Simulation summary

Within MACE-MPA-0 (machine-learned potential), rhombohedral Al<sub>2</sub>GaInO<sub>6</sub> in #146 ((10-10) in-plane biaxial strain of -2.4%) is found to have a V/N of 9.8 Å3/atom.